Simulation summary

With rev-vdW-DF2, we obtain for TiCp2 adsorbed on Si-terminated TiSi(210) (axes b < c < a) (remark: the surface itself rearranges) a net charge of the adsorbed species by Bader analysis of -0.01 e, a work-function difference between the surface with and without the adsorbate, one adsorbate per 1.95 nm² of -0.70 eV and a wavenumber of the stiffest harmonic adsorbate mode of 3149 cm^-1.

Calculations on P on Te's site in ZnTe (F-43m) (charge -1, no free-carrier scattering, 1e20 defects/cm³) with PBEsol (partly with r2SCAN force constants) + T-matrix and Boltzmann transport (remark: the same calculation in r2SCAN missed its lab check on dopants that give free carriers) yield a phonon thermal conductivity at 300 K with the defect's mass mismatch but unchanged force constants of 17.9 W m⁻¹ K⁻¹.